## beta-Si$_{3}$N$_{4}$ (space group P6$_{3}$/m, #176), hydrogen in an interstitial position, charge 0, spin 1/2, about C3h symmetry, nucleus: N with 3 Si at 1.74 Å, 2.8 Å from the atom with the most spin, mean of 6 alike
PBEsol on HSE06 geometries results
remark: this charge is never the stable one
isotropic part of the nitrogen-14 hyperfine tensor: 0.05 MHz
dipolar hyperfine coupling T of ¹⁴N (A∥ = A$_{iso}$ + 2T): 0.65 MHz
C$_{Q}$(¹⁴N): -2.20 MHz
Voronoi atomic spin population ρ: 0.010 electrons